DFT results

compound; symmetry; functional; result
CaZn2As2; P-3m1, No. 164; r2SCAN shifted to the HSE06 gap; "long-wavelength refractive index 3.19; high-frequency dielectric constant 10.2; index of refraction at 589 nm 3.76; static electronic birefringence 0.042; Δn at 589 nm 0.021; E_onset (direct absorption, α = 1/μm) 1.98 eV"
antiperovskite Ni3CuN; -; r2SCAN; "real part ε_1 of the complex permittivity for 633 nm light -1.1; imaginary permittivity ε″ at 633 nm 8.0"
ZrNiPdZn; F-43m, No. 216; r2SCAN; "real part ε_1 of the complex permittivity for 633 nm light 4.7; imaginary permittivity ε″ at 633 nm 12"
Ba2MnZrSe5; Cmc21, No. 36; r2SCAN+rVV10; "m_e* along a 0.25 m0; electron effective mass along [001] 1.1 m0; m_e*[010] 6.0 m0"